DFT results

Q: What does PBEsol give for Al5 Co2 Ta1 (I4/mmm, no. 139) (under 6 GPa)?
A: The C33 is 290.2 GPa, the C44 is 132.2 GPa, the Hill-averaged Poisson ratio is 0.226, the speed of sound (longitudinal, polycrystalline) is 7.041 km/s, the vt (polycrystal) is 4.188 km/s and the θD from elastic constants is 587.3 K.

Task: estimate the PBEsol result for Ca1 Pt3 Y2 (P4/mmm, no. 123).
Answer: formation energy from the elements -1.1 eV per atom

Q: What does LC-ωPBE give for I1 Te2 (C2/m, no. 12) (applied [001]–[010] shear of +4.5%)?
A: The calculated lowest direct bandgap is 5.571 eV.

Q: What does HSE06 give for ZnSnAsP (I212121) (+3.6% uniaxial strain along [100])?
A: The maximum first-shell P–neighbour separation r_max is 2.542 Å and the mean transverse normal strain is -1.136 %.

Q: What does r2SCAN give for Cr2 N1 (P42/mnm, no. 136)?
A: The D(E) averaged from about 0.2 eV below to about 0.2 eV above EF is 1.114 states/eV per atom.

Q: What does rev-vdW-DF2 give for Br1 Co1 Te1 (P21/m, no. 11) (remark: without LO-TO splitting)?
A: The highest phonon wavenumber at q = 0 (without LO–TO splitting) is 264 cm⁻¹.

Task: estimate the PET-MAD-S 1.6 (machine-learned potential) result for Al1 F6 Na2 (P-3m1, no. 164) (under 15 GPa).
Answer: mean atomic volume 9 Å^3/atom

Q: What does PBEsol give for Co2Al3 (P-3m1)?
A: The formation energy from the elements is -0.5 eV per atom.